NaLi8NSe3 in Pm-3m by DFT-r2SCAN -> principal EFG component Vzz at the Na site 0.00 ×10²¹ V/m², principal EFG component Vzz at the Li site -0.29 ×10²¹ V/m², Li quadrupolar asymmetry parameter ηQ 0.00, absolute value of eQV_zz/h at the lithium nucleus 0.276 MHz, position of the highest-frequency peak in the lithium NQR spectrum 0.138 MHz, principal EFG component Vzz at the N site 0.00 ×10²¹ V/m²
Ti6MoCo5 in Immm by DFT-r2SCAN -> principal EFG component Vzz at the Mo site 1.36 ×10²¹ V/m², Mo quadrupolar asymmetry parameter ηQ 0.29, absolute value of eQV_zz/h at the molybdenum nucleus 0.723 MHz, position of the highest-frequency peak in the molybdenum NQR spectrum 0.214 MHz
N1 Sn2 Sr6 in P-3m1 by DFT-r2SCAN -> principal EFG component Vzz at the N site 0.80 ×10²¹ V/m², N quadrupolar asymmetry parameter ηQ 0.00, absolute value of eQV_zz/h at the nitrogen nucleus 0.397 MHz, position of the highest-frequency peak in the nitrogen NQR spectrum 0.298 MHz
ordered Hf0.5Zr4.5Zn in P4/mmm by DFT-r2SCAN -> principal EFG component Vzz at the Hf site -10.4 ×10²¹ V/m², Hf quadrupolar asymmetry parameter ηQ 0.00, absolute value of eQV_zz/h at the hafnium nucleus 844 MHz, position of the highest-frequency peak in the hafnium NQR spectrum 181 MHz, principal EFG component Vzz at the Zn site 0.75 ×10²¹ V/m², Zn quadrupolar asymmetry parameter ηQ 0.00
AcZnSbO5 in C2/c by DFT-r2SCAN -> principal EFG component Vzz at the Sb site 3.36 ×10²¹ V/m², Sb quadrupolar asymmetry parameter ηQ 0.62, absolute value of eQV_zz/h at the antimony nucleus 44.1 MHz, position of the highest-frequency peak in the antimony NQR spectrum 12.4 MHz
Ti6MoAl in R-3m by DFT-r2SCAN -> principal EFG component Vzz at the Mo site 4.84 ×10²¹ V/m², Mo quadrupolar asymmetry parameter ηQ 0.00, absolute value of eQV_zz/h at the molybdenum nucleus 2.57 MHz, position of the highest-frequency peak in the molybdenum NQR spectrum 0.772 MHz, principal EFG component Vzz at the Al site -0.02 ×10²¹ V/m²
Ca1 F5 Mn1 in P21/c by r2SCAN+U -> principal EFG component Vzz at the Ca site -1.49 ×10²¹ V/m², Ca quadrupolar asymmetry parameter ηQ 0.42, absolute value of eQV_zz/h at the calcium nucleus 1.47 MHz, position of the highest-frequency peak in the calcium NQR spectrum 0.310 MHz, principal EFG component Vzz at the Mn site -7.63 ×10²¹ V/m², Mn quadrupolar asymmetry parameter ηQ 0.09
AgPF6 in R-3m by r2SCAN+rVV10 -> principal EFG component Vzz at the Ag site -0.64 ×10²¹ V/m², Ag quadrupolar asymmetry parameter ηQ 0.00, principal EFG component Vzz at the P site -0.082 ×10²¹ V/m², P quadrupolar asymmetry parameter ηQ 0.01, principal EFG component Vzz at the F site 19.2 ×10²¹ V/m², F quadrupolar asymmetry parameter ηQ 0.18